DFT results

At the optB88-vdW//r2SCAN+rVV10 level, tricarbonyl(trimethylenemethane)ruthenium adsorbed on a full inhibitor layer of trimethoxy(propyl)silane (bound by Si(nPr)(OMe)3 + H* → SiC5H13O2* + CH4O; 2.5 per nm²) on amorphous HfO2 with 6.7 OH per nm² (1.19 nm² cell) (remark: not checked against measurements; one patch of a glass that a learned potential made) shows a ΔE_ads for the molecularly adsorbed state (negative = stable) of -0.67 eV. According to LDA, Pca2₁ Hf0.5Zr0.5O2:N (6.25% anion-site substitution, 3.12% of O sites vacant for charge compensation) (fully relaxed at zero stress, one Hf16Zr16O58N4 special quasirandom structure, uniform switching path that exchanges the polar and spacer layers) (remark: the same calculation in r2SCAN+rVV10 missed its lab check; real films switch at far lower fields) has a theoretical intrinsic coercivity from the steepest slope of the polarization-reversal path, forward of 8.4 MV/cm and an ideal coercive field from the steepest point of the switching energy profile, backward of 2.7 MV/cm. At the dielectric-dependent range-separated hybrid r2SCAN level, adsorbed Bi atom (Bi_ad) on free-standing monolayer 1T-ZrSe2 shows a lowest-energy charge state for a mid-gap Fermi level of 1 e, a highest thermodynamically stable charge state of 2 e and a smallest stable q (signed) of 0.00 e. At the ωB97M(2)//PBE0-D3(BJ) level, the gas-phase reaction Fe(dmp)2 → Fe(dmp) + dmp (dmp: 3-dimethylaminopropyl) (remark: not checked against measurements; a ground state's spin is unsure) shows a bond dissociation enthalpy, ΔH_298 of 327.9 kJ/mol. According to r2SCAN with semicore states, an In atom (bonded to 5 O at 2.06 to 2.23 Å) in non-crystalline In-Zn oxide of metal composition In:Zn = 2:1 (quenched sample no. 2, free of defects) (remark: such values missed their lab check, which had only other elements; a learned potential made the glass) has a ¹¹⁵In NQCC (C_Q) of 265 MHz. According to binary-encounter-Bethe (BEB) theory on Hartree-Fock orbitals with an ωB97M-V threshold, gaseous tBu-dad (name: 1,4-di-tert-butyl-1,4-diazabutadiene) (remark: not checked against measurements) has a rate coefficient for ionization by electron impact (Maxwell–Boltzmann distribution, k_BT_e = 2 eV) of 4.4e-16 m³/s, a rate coefficient for ionization by electron impact (Maxwell–Boltzmann distribution, k_BT_e = 3 eV) of 4e-15 m³/s, a rate coefficient for ionization by electron impact (Maxwell–Boltzmann distribution, k_BT_e = 5 eV) of 3e-14 m³/s and a rate coefficient for ionization by electron impact (Maxwell–Boltzmann distribution, k_BT_e = 10 eV) of 1.7e-13 m³/s. At the r2SCAN+rVV10 level, the (10-10) 180° domain wall in wurtzite GaN (m-plane IDB*, +4% basal-plane biaxial strain) (remark: not checked against measurements) shows a DW energy of 268.2 mJ/m², a domain-wall migration barrier per unit area of 415.4 mJ/m² and a polarisation change across the domain wall of 240.5 μC/cm2. According to r2SCAN, an O atom (bonded to 2 In and 1 Ga; 2.07 Å from the defect) at an O vacancy (charge +2; the missing O was bonded to 3 In and 1 Ga; nearest metals Ga at 2.1 Å, In at 2.5 Å, In at 2.5 Å, In at 2.6 Å and Zn at 2.8 Å) in amorphous In-Ga-Zn-O (In:Ga:Zn = 4:1:1) (remark: such values missed their lab check; a learned potential made the glass) has an oxygen-17 quadrupolar coupling C_Q of 3.94 MHz and a η (EFG) of 0.80. According to ωB97M-V//ωB97X-D3(BJ), dissociative ionization of gas-phase AlF2I by electron impact to give AlF2⁺ + I + 2e⁻ (remark: not checked against measurements) has a minimum energy thermochemically required for the reaction at 0 K of 12.03 eV. According to optB88-vdW//rev-vdW-DF2, the reaction Hf(cyclo[CCHCHCHCH])* → Hf* + cyclo[CCHCHCHCH]* on Hf/N-terminated HfN(100) (remark: this method puts whole depositions too far uphill; the program warned about an electronic state) has a ΔE of reaction with adsorbates at infinite separation of 1.38 eV. According to PBEsol, wurtzite Al0.75Sc0.25N with Y on 4.17% of the cation sites (stress-free, one quasi-random Al34Sc12Y2N48 cell, single domain) (remark: not checked against measurements) has a C11 of 296 GPa, a C12 of 144 GPa, a C13 of 127 GPa, a C33 of 216 GPa and a C44 of 94 GPa. At the r2SCAN with semicore states level, an O atom (bonded to 1 In and 2 Ga at 1.80 to 2.24 Å) in amorphous InGaZnO4 (cooled at 270 K/ps) (defect-free, quenched sample 2) (remark: such values missed their lab check; a learned potential made the glass) shows an oxygen-17 quadrupolar coupling C_Q of 5.19 MHz. According to HSE06-D3(BJ)//r2SCAN+rVV10, the etch step (*Si)2(*SiCl)Si• + CF3I(g) → (*Si)2(*SiCl)SiI + CF3(g) (the dangling bond taking I from CF3I) on Cl-Si(100) surface (2×1, 1 Cl on each dimer atom) (cell area 1.18 nm²) (remark: not checked against measurements) has an E(separated products) − E(separated reactants) of -0.73 eV, a reaction energy before product desorption (relative to isolated reactants) of -0.84 eV and an E_des of the gaseous product of 0.11 eV. According to DD-RSH-CAM, substitutional Mn on the Zr site in zirconium dioxide (Pca21) (remark: this charge state isn't settled) has a nearest-neighbor Mn-O distance (charge state -1) of 1.93 Å, a displacement of Mn from the lattice site in charge state -1 of 0.24 Å, a nearest-neighbor Mn-O distance (charge state -2) of 2.10 Å, a displacement of Mn from the lattice site in charge state -2 of 0.10 Å, a nearest-neighbor Mn-O distance (charge state -3) of 2.12 Å and a displacement of Mn from the lattice site in charge state -3 of 0.11 Å. According to RPBE on rescaled r2SCAN geometries, a free-standing 1.11 nm thick (111) film of Ir (Fm-3m) (5 atomic layers, with 7.8 Cl atoms/nm² adsorbed in an ordered layer on the top face, 300 K, current along [1-21]) (remark: not checked against measurements; the adsorbed atoms are so close that they probably repel and overlap) has a ballistic-limit G/W of 21.6 G₀/nm, a specific ballistic conductance G_b/A of 1.49 ×10¹⁵ S/m², a conductance per unit cross section relative to bulk in the ballistic limit of 0.756, a conductivity ratio σ/σ_bulk assuming equal, constant relaxation times of 0.546 and a ballistic conductance relative to the clean film along the same crystal direction of 0.864. According to harmonic transition-state theory on r2SCAN+rVV10//rev-vdW-DF2, CH3C(C)C(CH3)CHO* → CH3C(C)C(CH3)CO* + H* on Ru(10-15) (remark: the same calculation in rev-vdW-DF2 missed its lab check on barriers) has a log10 of the forward rate coefficient in s⁻¹ at 200 °C of 8.0, a log10 of the forward rate coefficient in s⁻¹ at 300 °C of 8.9, a log10 of the forward rate coefficient in s⁻¹ at 400 °C of 9.6 and a log10 of the backward rate constant in site⁻¹ s⁻¹ at 300 °C and unit coverages of 3.4. At the r2SCAN on r2SCAN+rVV10 geometries level, an N atom (in C9H24HfN3O3; bonded to 2 C and Hf; one of 3 alike) of the adsorbed product of the step O-Hf(NEtMe)3* + O3 → O-Hf(NEtMe)2(NMeCHMe-OOOH)* (earlier: Hf(NEtMe)4 binds at O-H and loses NEtMe as HNEtMe) on α-cristobalite SiO2(101) surface with 4.9 single silanol groups per nm² (coverage = 0.61/nm2) (remark: the product may have lower forms) shows a Bader charge on N in the ground state of -1.29 e, a Bader charge of N with the core hole (hole charge included) of -1.20 e, a number of electrons gained by the adsorbate on core-hole formation from Bader analysis, which overestimates the charge transfer of 0.11 and an initial-state ΔBE(N 1s) range across like atoms (max − min) of 0.37 eV. According to RPBE on r2SCAN+rVV10 geometries, a short-circuited Mo(111)/Hf0.5Zr0.5O2(111)/Mo(111) capacitor with the film in the ferroelectric Pca2_1 phase (film: 6 cation layers, ordered alloy, single domain, electrodes: BCC Mo strained to film, interfaces: abrupt, polarization reference: cubic fluorite) (remark: not checked against measurements; the electrode is strained by up to 7.2%) has an E_z in the film (+z along the out-of-plane polarization) of 1.8 MV/cm. At the scalar-relativistic Hartree-Fock level, the P–Ba pair (neutral atoms, isolated) (vs. E_cm, classical scattering on the repulsive part of V(r), lowest state found) (remark: not checked against measurements) shows a diffusion cross section at 100 eV of 4.83 Å², a diffusion cross section at 300 eV of 2.80 Å², a diffusion cross section at 1000 eV of 1.35 Å² and a diffusion cross section at 3000 eV of 0.638 Å². At the rev-vdW-DF2//r2SCAN+rVV10 level, the removal of one surface atom as H2O(g) on WZ-ZnO(10-10) (clean surface + 1.5 H_ads per nm²) (1.34 nm² supercell) (remark: not checked against measurements; an upper bound) shows an energy of removal at the most favourable site found, using surface ligands where any are needed of 0.90 eV. At the LAK on r2SCAN geometries level, an O atom (bonded to 1 In, 1 Ga and 2 Zn at 1.84 to 2.12 Å) in amorphous In-Ga-Zn-O (In:Ga:Zn = 5:1:3) (quenched sample no. 4, free of defects) (remark: such values missed their lab check; a learned potential made the glass) shows an oxygen-17 quadrupolar coupling C_Q of -2.28 MHz. At the RPBE//rev-vdW-DF2 level, SiFI2(ads) → SiFI(ads) + I(ads) on Si-terminated PtSi(011) (axes b < a < c) (remark: not checked against measurements) shows a ΔE of reaction with adsorbates at infinite separation of -0.25 eV. According to r2SCAN+rVV10, Br/Al(110) with 13.3 Br atoms nm⁻² adsorbed on the originally clean surface (0.90 nm² supercell) (remark: a rebuilt layer, which a real surface needn't reach) has a broken back-bond count per simulation cell of 20. According to HSE06 on r2SCAN+rVV10 geometries, Sn-doped t-Hf0.5Zr0.5O2 (P42/nmc) with 6.25% cation substitution and 1.56% of O sites vacant, the vacancies left uncompensated (fully relaxed Hf15Zr15Sn2O63 supercell, one special quasi-random structure) (remark: not checked against measurements) has a highest occupied energy level vs. that of the polar Pca2_1 polymorph, aligned on the anions of -0.02 eV and a ΔE_CBM vs polar Pca21 phase (anion alignment) of 0.31 eV.